Calculations on a two-dimensional crystal of α-platinic oxide (P3̄m1) (2-layer slab) with r2SCAN+D3(BJ) yield a cleavage energy of 0.49 J/m2. Calculations on a sheet of O1-NiO2 (P-3m1) (1 layer) with r2SCAN+rVV10 yield a cleavage energy of 0.36 J/m2.